Compound; Symmetry; Case; Method; Remark; Result
polar tetragonal (P4mm) PbZr₀.₅Ti₀.₅O₃(001) slab between the (001) faces of two short-circuited platinum electrodes; -; 17 cation planes thick, ending in (Zr,Ti)O2, ordered alloy, fcc Pt strained to fit the film, abrupt single-domain model, at the interface that the polarization points toward; r2SCAN+rVV10; not checked against measurements; "number of contacts from film Ti to electrode Pt, normalized by interface area 12.6 per nm²; min. contact length (film Ti to electrode Pt) 2.93 Å; mean contact distance between the film's titanium and the electrode's platinum atoms 2.93 Å; number of contacts from film Zr to electrode Pt, normalized by interface area 12.6 per nm²; min. contact length (film Zr to electrode Pt) 2.96 Å; mean contact distance between the film's zirconium and the electrode's platinum atoms 2.96 Å"
Mo(110), with half a layer of O in threefold hollows (2×1); -; "N atom (in NH2; bonded to 2 H, and to 2 Mo of the surface) of the adsorbed product of the step NH3 → NH2* + H* (NH3 dissociates at a bond to H), coverage 0.89 per nm²"; r2SCAN ΔSCF on r2SCAN+rVV10 geometries; "not checked against measurements; the product may have lower forms"; "N 1s chemical shift from nitrogen bonded to 3 H in the free NH₃ molecule, vacuum-referenced by adding the adsorbate-free surface's work function -2.44 eV; initial-state component of the N 1s XPS chemical shift with respect to N coordinated by 3 H in gaseous NH₃, after addition of the adsorbate-free substrate's work function 1.95 eV; final-state (FS) term of the N 1s CLS (ref. N bound to 3 H in NH₃ gas, adsorbate-free surface WF added) -4.39 eV"
single Mg atom on freestanding pristine monolayer 1H-NbS₂; -; -; RPBE on rev-vdW-DF2 geometries; the same calculation in r2SCAN+rVV10 missed its lab check; "depth of the deepest binding site below the free-atom energy (positive if bound) 2.44 eV; ETS (through-sheet penetration, free atom = 0) 1.37 eV"
diamond cubic Si; Fd3̄m, #227; Tcᵢ, charge -1, spin 1, about Td symmetry, nucleus: Si with 4 Si at 2.35 to 2.36 Å, 4.49 Å from the atom with the most spin, mean of 12 alike; r2SCAN on HSE06 geometries; "sensitive to the k-mesh; the isotropic part lacks core polarization"; "A_iso(²⁹Si) -12.1 MHz; anisotropic ²⁹Si hyperfine constant b (A∥ = a + 2b) -0.36 MHz"
Ge monolayer on Si(001)-(2×1), bare except at the reaction site; -; "reaction GaCH3* → Ga* + CH3* (decomposition of an adsorbed fragment; the group's CH3 moves to a surface Ge atom that is two bonds from its site) bridging the two atoms of one dimer (Ge and Ge), cell cross-section 2.36 nm² parallel to the surface"; RPBE//r2SCAN+rVV10; "not checked against measurements; the initial surface has a lower form; the surface rearranged as it relaxed"; net energy change on reaction, ΔE -0.77 eV
gaseous TiF3(NMe2); -; name: (dimethylamido)trifluorotitanium; ωB97M-V without VV10//ωB97X-D3(BJ); not checked against measurements; rotationally averaged electronic polarisability in the static limit 10.3 Å³
ordered In₀.₁₂₅Al₀.₈₇₅N; Cm, #8; Fe_Al, chemically ordered alloy, 2a site, 4 N neighbors, mean bond length 1.91 Å; r2SCAN; -; "minimum Fe–N interatomic distance in charge state -1 2.04 Å; displacement of Fe from the lattice site in charge state -1 0.03 Å"
gas-phase oxidative addition MoCp(CO)(NO) + H2 → MoH2Cp(CO)(NO); -; -; ωB97X-D3(BJ); "a species has a lower, rearranged form; a species is a high-lying quintet, not what would really form"; "d(H–H) of the cleaved bond in the product 1.73 Å; residual Mayer bond order of the cleaved H-H bond in the product 0.04; Mo-H distance (shorter new bond in the product) 1.68 Å; Mo-H Mayer bond order (shorter new bond in the product) 0.82; Mo-H distance (longer new bond in the product) 1.69 Å; Mo-H Mayer bond order (longer new bond in the product) 0.91"
neodymium-doped wurtzite AlN (8.33% of cation sites); -; 0 GPa, Al₄₄Nd₄N₄₈ quasirandom supercell, single configuration; HSE06; "this method missed its lab check; 4f levels left out"; theoretical energy gap (counting any defect levels) 4.6 eV
the reaction Ti(CH3)2Cp2* → Ti(cyclo[CCHCHCHCH])(CH3)2(Cp)* + H* on Si-terminated TiSi(210) (axes b < c < a); -; -; r2SCAN+rVV10//rev-vdW-DF2; the same calculation in rev-vdW-DF2 missed its lab check; "activation barrier relative to the adsorbed reactant 1.27 eV; energy of the activated complex relative to the reactant in the gas phase 0.14 eV"
aqueous cleavage of the Si-As bond of Si(OH)3-AsH2 (a cluster model of arsenic-doped silicon) by HF; -; 3 additional explicit water molecules, 1 M etchant, associative mechanism; ωB97M-V/C-PCM//B3LYP-D4; this method missed its lab check; "Gibbs energy change ΔG for forming the prereaction complex from the separated reactants at 25 °C 21.9 kJ mol⁻¹; Gibbs energy of activation Δ‡G for TS1 measured from the isolated reactants (formation of the Si-F bond, 25 °C) 64.3 kJ mol⁻¹; free energy of intermediate 1 (adduct) at 25 °C with respect to the separated reactants 40.3 kJ mol⁻¹; G(TS2) − G(separated reactants) for the Si–As bond-breaking step at 25 °C 60.4 kJ mol⁻¹; Gibbs energy of the 2nd intermediate with respect to the infinitely separated reactants at 25 °C (bond ruptured, new group attached to the centre) 35.8 kJ mol⁻¹; Gibbs energy ΔG of the post-reactive complex relative to the reactants at infinite separation (25 °C) -82.6 kJ mol⁻¹"
amorphous Al2O3 with 7.2 OH per nm²; -; C atom (bonded to 2 N, and to Al of the surface) of intact adsorbed 1,3-dimethylimidazol-2-ylidene, coverage 0.90 per nm²; r2SCAN on r2SCAN+rVV10 geometries; "one small patch, and a learned potential made the glass; the surface is metastable, as it has a lower form"; "ground-state QTAIM charge of C 0.63 e; C Bader charge (core-hole state, incl. hole charge) -0.17 e; adsorbate's uptake of Bader electrons in response to core ionisation (overstates the charge transfer) 0.13"
one Al atom on free-standing pristine monolayer 1H-WS2; -; where it lands; r2SCAN+rVV10; -; "Bader charge of Al 0.98 e; nearest-neighbour Al–S distance 2.59 Å; nearest-neighbour Al–W distance 3.34 Å"
the gas-phase dissociative electron attachment e⁻ + SnMe3(NCO) → SnMe2(NCO)⁻ + CH3; -; -; PBE0-D3(BJ)//ωB97X-D3(BJ); not checked against measurements; thermochemical onset at 0 K 0.53 eV
polar orthorhombic (Pca21) ZrO2 with Ni on 3.12% of the cation sites and compensating vacancies on 1.56% of the O sites; -; stress-free, one quasi-random Zr31NiO63 cell, single domain, axis 1 the long one and 3 along the polarization as counted from fluorite; LDA; not checked against measurements; "piezoelectric stress constant e33 -1.57 C/m²; piezoelectric stress constant e31 -0.99 C/m²; piezoelectric stress constant e32 -1.55 C/m²; piezoelectric stress constant e15 -0.14 C/m²; piezoelectric stress constant e24 0.75 C/m²"
a-Si₃N₄ with 4.3 NH₂/nm² and 4.3 NH/nm²; -; "bis(ethylcyclopentadienyl)ruthenium adsorbed on a full inhibitor layer of HCOOH (bound by HCOOH + NH2* → CHO2* + NH3; 4.3 per nm²), less one molecule per cell,, cell footprint 1.16 nm²"; transition-state theory on ωB97M-V//r2SCAN+rVV10; "not checked against measurements; crowded by its periodic images; one patch of a glass that a learned potential made; the slab has a lower form; with estimated vibrations"; "Arrhenius Ea for molecular desorption at 250 °C 1.03 eV; lg(k_des/s⁻¹), molecular desorption, T = 150 °C 5.9; lg(k_des/s⁻¹), molecular desorption, T = 250 °C 8.3; lg(k_des/s⁻¹), molecular desorption, T = 350 °C 9.9"
NiSi₂; Fm3̄m, #225; freestanding nanowire (growth direction [100], diameter 0.86 nm), 24 atoms per unit cell, composition Ni₈Si₁₆; r2SCAN; -; "bond deficit of the ideal cut normalised to the bulk bond count (r_cut = 2.8 Å) 27 %; undercoordinated atom fraction (as cut, before relaxation) 75 %"
adsorbed XeF₂ on clean AlN(101̄0); -; coverage 1.08 per nm², reacted: split into Xe (on Al) and 2 × F (on Al), 2 Xe-F bonds opened; RPBE-D3//r2SCAN+rVV10; not checked against measurements; E_ads for reactive adsorption from the gas phase (negative if exothermic) -6.30 eV
the reaction Ti(N(CH3)2)2Cl2* + H* → Ti(N(CH3)2)2Cl* + HCl* on Al-terminated γ-TiAl(110); -; -; harmonic transition-state theory on RPBE//rev-vdW-DF2; may include the slab's own magnetism; "log10(kf/s⁻¹) at 200 °C, per site at unit coverages -8.7; log10(kf/s⁻¹) at 300 °C, per site at unit coverages -4.8; log10(kf/s⁻¹) at 400 °C, per site at unit coverages -2.0; log10(k_rev/s⁻¹) at 300 °C, per site at unit coverages 4.1"
aq. reaction producing SiH₃(OH) + SnH₄ from H₂O + SnH₃(SiH₃); -; 1 M undissociated species in pure water, implicit solvent only; LC-ωPBE-D3(BJ)/SMD//B3LYP-D4; checked against only a few measurements; ΔG_rxn at 25 °C -51.2 kJ mol⁻¹
amorphous InGaZnO₄ quenched at 3 K/ps; -; "O atom (of a hydroxyl; neighbours In at 2.12 Å (which has 6 O), In at 2.14 Å (6 O); H at 0.980 Å; 0.98 Å from the defect) at interstitial H (charge +1; as a hydroxyl; nearest metals Ga at 2.5 Å, Ga at 2.5 Å, In at 2.7 Å, In at 2.7 Å and In at 3.0 Å)"; r2SCAN; "not checked against measurements; a learned potential made the glass; without the cell's charged background, about 0.2 eV higher per unit of positive charge; with the core hole its sign may differ"; "O 1s binding energy shift without final-state effects, relative to the O average in the defect-free film 0.70 eV; change in the atom's initial-state O 1s binding energy on introducing the defect 1.42 eV"
Si₃N₄/GaN structure with polar interfaces; -; "N atom (bonded to 2 Si at 1.69 Å with an angle of 133°; 1.6 Å into the amorphous Si3N4 from the interface at the N face (000-1) of GaN) in a stack"; PBEsol ΔSCF on HSE06 geometries; "atoms' shifts narrowly missed their lab check; one small model of the interface; includes this model's interface dipole"; "N 1s binding energy shift relative to the average inside the GaN layer -1.08 eV; initial-state contribution to the N 1s core-level shift relative to the mean line inside the GaN -1.55 eV; final-state contribution to the N 1s core-level shift relative to the mean line inside the GaN 0.47 eV"
gaseous HfI; -; name: hafnium monoiodide; binary-encounter-Bethe (BEB) theory on Hartree-Fock orbitals with an ωB97M-V threshold; "not checked against measurements; its ionization threshold is unsure; Hartree-Fock's electronic state may differ from DFT's"; "total electron-impact ionization cross section at 50 eV 11.3 Å²; total electron-impact ionization cross section at 70 eV 10.9 Å²; total electron-impact ionization cross section at 100 eV 9.85 Å²; total electron-impact ionization cross section at 200 eV 7.10 Å²; total electron-impact ionization cross section at 500 eV 3.90 Å²; total electron-impact ionization cross section at 1000 eV 2.31 Å²"
bare RuAl (110) substrate; -; "surface Al atom (bonded to 6 Ru and 3 Al, and to S of the adsorbate; level with the adsorbate-free surface's top heavy atom) beside intact adsorbed COS, areal coverage of 1.00 per square nanometer"; r2SCAN on r2SCAN+rVV10 geometries; at best metastable, as a reacted form is lower; "ground-state QTAIM charge of Al 1.91 e; Al Bader charge (core-hole state, incl. hole charge) 0.59 e"
gaseous AlHF⁻; -; singlet, anion of: fluorohydridoaluminium; ωB97X-D3(BJ); -; "Hirshfeld atomic charge of Al -0.29 e; Hirshfeld atomic charge of H -0.29 e; Hirshfeld atomic charge of F -0.41 e"
HF-mediated Ge–O bond scission in the GeO₂ model cluster Ge(OH)₂F-OGe(OH)₃ in water; -; 3 additional explicit water molecules, 1 M etchant, associative mechanism; LC-ωPBE-D3(BJ)/SMD//B3LYP-D4; this method missed its lab check; "Gibbs free energy barrier at 25 °C (largest rise from the reactants or any preceding minimum) 24.7 kJ mol⁻¹; per-bond log10 TST rate (rate in s⁻¹) for 1 M etchant at T = 25 °C 8.5"
a-HfO₂ with OH coverage of 6.7 nm⁻²; -; Si atom (bonded to 2 N and 2 C) of intact adsorbed SiMe2(NMe2)2, areal coverage of 0.84 per square nanometer; r2SCAN ΔSCF on r2SCAN+rVV10 geometries; "its lab check passed, but had no case like this; one small patch, and a learned potential made the glass"; silicon 2p3/2 ionisation energy referred to the adsorbate-free surface's vacuum level after calibration against a single measured line 105.57 eV
polar orthorhombic ZrO₂ (space group 29) with cation-site Mg at 3.12% and compensating O vacancies on 1.56% of the O sublattice; -; epitaxially strained to the (001) plane of the polar phase at -3% biaxial strain, in its own lowest-energy orientation, single Zr₃₁MgO₆₃ SQS; HSE06 on r2SCAN+rVV10 geometries; not checked against measurements; "offset of the highest occupied level from that of the polar Pca2_1 film, aligned at the anions -0.10 eV; conduction-band-minimum shift from the polar Pca21 film's value, anion-aligned -0.09 eV"
Cu; Fm3̄m, #225; pair of substitutional Mo and F atoms on the Cu sublattice, supercell with 108 lattice sites; r2SCAN; "not checked against measurements; only an order of magnitude, with no vibrational entropy"; "base-10 logarithm of the mass-action constant for pair formation at 100 °C (dilute solution, concentrations per host atom) 3.0; base-10 logarithm of the mass-action constant for pair formation at 400 °C (dilute solution, concentrations per host atom) 1.7"
adsorbate-free Ru (0001) facet; -; "surface Ru atom (bonded to 9 Ru, and to 2 C and Ru of the adsorbate; 0.1 Å above the adsorbate-free surface's top heavy atom) beside intact adsorbed (benzene)(1,3-cyclohexadiene)ruthenium, areal coverage of 0.99 per square nanometer"; RPBE ΔSCF on r2SCAN+rVV10 geometries; "its lab check passed, but had no case like this; partly dissociated, with a bond stretched by over 18%; at best metastable, as a reacted form is lower"; "binding energy Eb of the ruthenium 3d5/2 level with respect to the Fermi energy after calibration to one experimental line 279.76 eV; ΔEB(Ru 3d5/2) relative to the substrate line -0.23 eV"
AlH(OH)(g) dissociating to AlH(g) and OH(g); -; -; ωB97M-V//ωB97X-D3(BJ); not checked against measurements; bond dissociation energy (BDE) at 0 K 3.87 eV
cubic AlSb; -; Be_Al, q = -1; HSE06 (partly with r2SCAN force constants) + T-matrix; "not checked against measurements; the defect's scattering is probably a little low; a weak resonance can come from the cell's size"; resonance frequency for phonon scattering 3.2 THz